{"formula": "clean (110) surface of tungsten", "case": "reaction BuCHCH2 → C6H11* + H* (by C-H scission; BuCHCH2 = 1-hexene), 1.13 nm² slab cell, gas phase at 10 Pa", "xc": "transition-state theory on optB88-vdW//r²SCAN+rVV10", "remark": "r2SCAN+rVV10 missed its lab check on sticking probabilities", "Arrhenius activation energy of the reaction from the adsorbed state (250 °C) [eV]": 0.25, "log10 of the rate constant of the reaction from the adsorbed state in s⁻¹ (250 °C)": 10.7, "log10 of the reverse rate constant in s⁻¹ (250 °C)": 7.6, "log10 of the reaction probability per collision (250 °C)": 0.0}
{"formula": "amorphous Si3N4 with 4.3 NH2 and 4.3 NH per nm²", "case": "reaction N-H* + MoO2Cl2 → N-MoO2Cl* + HCl at a full inhibitor layer of CF3COOH (bound by CF3COOH + NH2* → C2O2F3* + NH3; 3.4 per nm²), 1.16 nm² cell, gas at 10 Pa", "xc": "transition-state theory on HSE06-D3(BJ)//r²SCAN+rVV10", "remark": "not checked against measurements; its edge-sharing tetrahedra may be unusually reactive; one patch of a glass that a learned potential made; the slab has a lower form; with estimated vibrations", "Arrhenius activation energy of the reaction from the adsorbed state (400 °C) [eV]": 1.43, "log10 of the rate constant of the reaction from the adsorbed state in s⁻¹ (400 °C)": 2.5, "log10 of the reverse rate constant in s⁻¹ (400 °C)": 10.5, "log10 of the reaction probability per collision (400 °C)": -9.1}